First-principles data

## α-cristobalite SiO2(101) with 4.9 single silanols per nm², reaction O-SiHCl2* + H2 → O-SiH2Cl* + HCl (co-reactant's ligand exchange; following O-H* + SiHCl3 → O-SiHCl2* + HCl; the grafted Si is bonded to one O of the surface), 1.63 nm² cell
HSE06-D3(BJ)//r²SCAN+rVV10 with a CCSD(T) cluster correction results
remark: not checked against measurements
E(pre-reaction complex) − E(surface) − E(gas-phase reactant): -0.07 eV
energy of reaction ΔE_r (reactants and products both separated): 0.98 eV
ΔE_rxn from separated reactants to products still adsorbed on the surface: 0.80 eV
E_des of the gas-phase product: 0.19 eV